Simulation summary

VAu3(0001) (P6_3/mmc), slab thickness = 9.2 Å by MS1 (remark: not the ground state) → WF 4.7 eV